[r2SCAN+rVV10] single Al atom adsorbed on Ru(0001) at a biaxial strain of −3% (remark: not checked against measurements): E_a for hopping along the fast-diffusion direction = 0.144 eV
[r2SCAN+rVV10] a single C adatom on monolayer 1T-PtSe2 (remark: this method missed its lab check on barriers; the adatom is metastable, as it's lower once it enters or rearranges the surface; it may sink or react before it hops; assumes that the spin changes freely along the path): E_a for hopping along the fast-diffusion direction = 1.678 eV
[r2SCAN+rVV10] individual B atom on the (111) surface of Ni (remark: this method missed its lab check on barriers; the program warned about an electronic state): E_a for hopping along the fast-diffusion direction = 0.234 eV
[RPBE] a single Y adatom on Pt(111) (remark: the same calculation in r2SCAN+rVV10 missed its lab check on barriers): E_a for hopping along the fast-diffusion direction = 0.136 eV
[r2SCAN+rVV10] individual Bi atom on the (100) surface of Ir (remark: this method missed its lab check on barriers): E_a for hopping along the fast-diffusion direction = 0.979 eV
[DFT (PBEsol)] isolated Al adatom on Al(111) with 0.25 ML of Mn substituted into the surface layer (remark: not checked against measurements; the adatom is metastable, as it's lower once it enters or rearranges the surface; a lower route may have been missed; the adatom is partly embedded, or the surface buckles under it; the added element's arrangement is assumed): E_a for hopping along the fast-diffusion direction = 1.127 eV
[RPBE] a single Ti adatom on Mo(110) under 3% of biaxial tension (remark: not checked against measurements): E_a for hopping along the fast-diffusion direction = 0.318 eV
[RPBE] individual Na atom on the (111) surface of Au (remark: the same calculation in r2SCAN+rVV10 missed its lab check on barriers): E_a for hopping along the fast-diffusion direction = 0.020 eV